Simulation summary

Q: What does transition-state theory on r2SCAN+rVV10 give for the reaction MoO2Cl2 → MoO2Cl* + Cl* at a full inhibitor layer of 3-hexyne (bound by hexyne → C6H9* + ½ H2; 2.7 per nm²) on bare Cu(111) (1.48 nm² cell, gas at 10 Pa) (remark: not checked against measurements; the product can fall back, so it assumes a further step that takes 1 s; with estimated vibrations)?
A: The log10 of the net rate per site in s⁻¹, ignoring competing reactions (250 °C) is 1.9, the log10 of the net rate per site in s⁻¹, ignoring competing reactions (400 °C) is -1.4 and the log10 of the net rate per site in s⁻¹, ignoring competing reactions (550 °C) is -3.4.

Q: What does r2SCAN give for Ni-substituting Mg at the [001] symmetric tilt Σ5 (310) grain boundary in CsCl-type NiAl (energetically preferred site, 0.78 nm² of boundary area per solute atom)?
A: The shortest Mg-Ni distance from the solute is 2.30 Å, the shortest Mg-Al distance from the solute is 2.65 Å, the Bader charge of the Mg solute is 1.57 e and the Voronoi volume of the Mg solute is 15.1 Å³.

Task: estimate the rev-vdW-DF2 result for the band of the Si-C stretch of CH2 bonded to C and Si (mixed with the skeletal bend at Si bonded to C, two Cl and O; symmetric Si-O stretch of O bonded to two Si; one mode per cell) at the reacting site after the step O-H* + Si(nPr)Cl3 → O-Si(nPr)Cl2* + HCl on low-cristobalite SiO2(101) (single-silanol coverage: 4.9 nm⁻²) (lateral cell size 1.6 nm²) (remark: the product may have lower forms).
Answer: mean length of the stretching bonds 1.853 Å

Q: What does B2GP-PLYP-D3(BJ)//ωB97X-D3(BJ) give for the appearance of Cl⁺ from gaseous IrO2Cl under electron impact (co-products: IrO2 + 2 e⁻) (remark: not checked against measurements)?
A: The thermochemical threshold energy at 0 K is 16.43 eV.